With PBEsol, we obtain for Na3NpO4 (#69) a net spin magnetisation per cell of 8 μ_B and a highest spin moment of any atom of 1.666 μ_B.
With r2SCAN+D3(BJ), we obtain for Zr2BrCl3I4 (P1) (remark: doubtful) a CBM effective mass of 2.88 m_0.
With HSEsol, we obtain for a two-dimensional (2D) nanosheet of PtSe6Sn2 (#162) (4 monolayers) a calculated band gap of 1.70 eV.
Calculations on CoHfSi(100) (#129) (7.4 Å thick film) with BEEF-vdW yield an electron work function of 4.26 eV.
With BEEF-vdW, we obtain for TaNbMoWSe8 (Pm) (remark: doubtful: it includes the strain energy of another functional's geometry) a formation energy of -0.66 eV per atom.
Calculations on LiNbO3-type MgO3Sn(11-20) (10.5 Å thick film) with SCAN yield a calculated direct band gap of 1.689 eV.
Calculations on a neutral Ca vacancy in CaYPd4Ga2 (P-6m2) (32-atom cell, from the pure elements) with SevenNet-l3i5 (machine-learned potential) yield an E_f of 2.84 eV.
With r2SCAN, we obtain for a neutral hydrogen interstitial (H_i) in C3Hf4S (#166) (supercell of 32 atoms) a greatest distance moved by any host atom of 0.275 angstrom.
Calculations on the (10-10) surface of HfZr2 (P6/mmm) (4.3 Å film) with rMS-RPBEl yield a near-Fermi-level density of states (DOS, window half-width ≈ 0.2 eV) of 1.732 states/eV per atom.
With HSE06, we obtain for pyrite-type O2Sn (#205) a calculated widest DOS gap near the Fermi level EF of 2.654 eV and a calculated energy separation between the highest filled and lowest empty states of 2.654 eV. Experiment gives O2Sn (P42/mnm) a band gap of 3.6 eV (n-type).
Calculations on BaIrO3(10-10) (#186) (19.8 Å thick film) with r2SCAN yield a near-Fermi-level density of states (DOS, window half-width ≈ 0.2 eV) of 0.471 states/eV per atom.
With LDA, we obtain for substitutional iron on the titanium site (Fe_Ti) in ordered Zr0.5Ti0.5Te2 (#10) (1 in every 4 substituted) a near-Fermi-level density of states (DOS, window half-width ≈ 0.4 eV) of 0.569 states/eV per atom, a spin polarization ratio near the Fermi energy of -7.44 %, a net spin magnetisation per cell of 2.83 μ_B and a highest spin moment of any atom of 2.615 μ_B.
With r2SCAN, we obtain for Pd substituting for Al in Ti5Al2C3 (R-3m) (1 in 8) an a-axis lattice constant of 3.058 angstrom, a unit-cell parameter c of 48.57 angstrom, a mean dopant-site bond length (CN = 12) of 2.970 angstrom and a change in average atomic volume of -0.274 %.
Calculations on substitutional copper on the iron site (Cu_Fe) in Heusler Fe2MnSi (1 in every 16 substituted) with r2SCAN (remark: doubtful) yield a near-Fermi-level density of states (DOS, window half-width ≈ 0.4 eV) of 0.707 states/eV per atom, a spin polarization ratio near the Fermi energy of 70.44 %, a net spin magnetisation per cell of 27.01 μ_B and a highest spin moment of any atom of 2.940 μ_B.
With LDA, we obtain for Li4SSe (P4/mmm) a CBM effective mass of 0.38 m_0.
With PBEsol+DMFT, we obtain for a neutral chromium antisite on the aluminum site (Cr_Al) (next to 8 Al, 2 Cr and 2 Ti) in Al6CrTi (#123) (supercell of 32 atoms) a long-time d-shell moment in the paramagnet (maximum over sites) of 2.492 μ_B and a largest instantaneous d-electron local moment of 3.038 μ_B.